Simulation summary

Formula; Symmetry; Case; Functional; Calculated band gap Eg [eV]
monoclinic Ba4I2STe; No. 10; -; PBEsol; 0.0
monoclinic HfSe4Sn; No. 12; -; HSE06+D3(BJ); 0.9
hexagonal B2Co3Sc; No. 191; [11-20] axis strained uniaxially by +2%; LDA; 0.0
hexagonal AsBGaN; No. 187; at 1 GPa; HSE06+D3; 0.4
In5GaAs6; C222; -; HSE06; 0.5
rhombohedral GeNaP; No. 160; -; TASK; 1.5
orthorhombic AlMo; No. 63; -; HISS; 0.0
rhombohedral Al3Hf2Mo; No. 166; -; HSEsol+SOC; 0.0
VPd2Zn; P4/mmm; on the lattice of VNi2Zn; r²SCAN; 0.0
trigonal ordered ZrS0.5Se0.5Te; No. 156; [11-20] axis strained uniaxially by +0.8%; HSE06+D3(BJ); 0.0
tetragonal ordered CdS0.25Se0.25Te0.5; No. 111; -; HSE06; 1.3
LaFClI; R3m; -; TPSSh; 4.0
tetragonal Na2SnTe4Zn; No. 82; -; HSE06; 2.0
trigonal C5NbSi3Ta; No. 156; -; HSE06; 0.0
half-Heusler GeHfPt; No. 216; +3.6% strain along [001], no Poisson relaxation; HSE06; 1.3
orthorhombic Ca2Ga3; No. 71; same cell size and shape as Ca2Al3; HSE06; 0.0
orthorhombic GePbS2; No. 38; -; HSE06; 1.2
CsNaCdO2; C2/m; -; HSE06; 2.7
monoclinic Ag3F7Ti; No. 8; same cell size and shape as Ag3HfF7; MS0; 2.1
cubic Br6Rb2Zr; No. 225; same cell size and shape as Rb2ZrCl6; AM05; 2.6
tetragonal AgSi3Sr; No. 107; -; LDA; 0.0
monoclinic GeLi2SeTe; No. 11; -; PBEsol; 0.8
rhombohedral Pb3Se4Sn; No. 166; under biaxial strain of -1% in the (0001) plane; HISS; 0.4
trigonal ordered SnZn2Se0.5Te2.5; No. 156; -; PBEsol; 0.0